Within HSE06, Zn₄Cr₃Sb(P₂O₇)₄ (P1, #1) is found to have a density of 3.71 g/cm³ and an energy above competing phases of 79 meV/atom. Zr₂Ge (I4/mcm, #140) was studied in r2SCAN+rVV10, where its density equals 7.11 g/cm³, its energy above competing phases equals -27 meV/atom, its cohesive energy equals 6.17 eV/atom and its states at Fermi level equals 0.45 per eV per atom. Bi2NiO6 (P42/mnm) was studied in r2SCAN+U+rVV10, where its density equals 8.47 g/cm³ and its energy above competing phases equals 17 meV/atom. NaEuHg₆ (P6̄m2, #187) was studied in r2SCAN, where its density equals 11.33 g/cm³, its energy above competing phases equals 3 meV/atom, its cohesive energy equals 1.10 eV/atom and its states at Fermi level equals 0.43 per eV per atom. KLiS2O7 (P-1) was studied in r2SCAN, where its density equals 2.58 g/cm³, its energy above competing phases equals -11 meV/atom and its cohesive energy equals 4.37 eV/atom. TlGaSe₂ (I4/mcm, #140) was studied in r2SCAN, where its density equals 6.72 g/cm³, its energy above competing phases equals 11 meV/atom and its cohesive energy equals 3.17 eV/atom. In the lab, TlGaSe2 (I4/mcm) shows a density of 6.72 g/cm³ (TlSe type, high-pressure form II, directly measured density). ScMg₃Zn₄ (P4/mmm, #123) was studied in r2SCAN, where its density equals 4.50 g/cm³, its energy above competing phases equals 39 meV/atom, its cohesive energy equals 2.07 eV/atom and its states at Fermi level equals 0.35 per eV per atom. Within r2SCAN, GdHfGe (P4/nmm, #129) is found to have a density of 9.74 g/cm³, an energy above competing phases of 31 meV/atom, a cohesive energy of 5.47 eV/atom and a states at Fermi level of 0.41 per eV per atom. Within r2SCAN, Zn₃BeSe₄ (P4̄3m, #215) is found to have a density of 5.09 g/cm³, an energy above competing phases of 17 meV/atom and a cohesive energy of 3.15 eV/atom. Within r2SCAN, Mg3TeSe2 (Cc) is found to have a density of 3.47 g/cm³, an energy above competing phases of 16 meV/atom and a cohesive energy of 3.40 eV/atom. Mg7Ni16GaO32 (I-42m) was studied in r2SCAN+U, where its density equals 5.03 g/cm³, its energy above competing phases equals 41 meV/atom and its states at Fermi level equals 0.16 per eV per atom. ZnBiSb (I4/mmm) (no spin) was studied in r2SCAN+rVV10, where its density equals 7.63 g/cm³, its cohesive energy equals 2.12 eV/atom and its states at Fermi level equals 0.388 per eV per atom.